DFT results

When cubic Rh4Mn5Te4 (P-43m) is calculated with r²SCAN+rVV10, the calculated band-gap energy is 0.00 eV.
When hexagonal CdAuHf (P-62m) is calculated with r2SCAN, the density ρ is 13.87 g/cc, the energy relative to the most stable decomposition products is 61 meV per atom, the atomization energy per atom is 3.95 eV per atom and the electronic DOS g(E_F) is 0.42 per eV per atom.
We ran r2SCAN on BeGa2SnAs4 (I-4) and found that its cell volume per atom is 22.5 Å3/atom.
We ran PBE on Sc2FeIr3 (P-3m1) and found that its calculated band-gap energy is 0.00 eV.
When trigonal PdNa2C2 (P-3m1) is calculated with HSEsol, the cell volume per atom is 17.8 Å3/atom.
We ran HSE06 on orthorhombic Mg3Li6Si2 (Pmm2) and found that its magnetic moment is 0.00 μB/atom.
When BaCo2O4 (C2) is calculated with r²SCAN+U, the largest atom-resolved magnetic moment is 2.72 μ_B, the μ_0M_s is 0.00 T and the min(E_non-FM) − E_FM is -243 meV per magnetic atom.
We ran r²SCAN+U on monoclinic VCr2O5 (Cc) (remark: the magnetic order is undecided) and found that its largest atom-resolved magnetic moment is 2.44 μ_B and its min(E_non-FM) − E_FM is 0.0 meV per magnetic atom.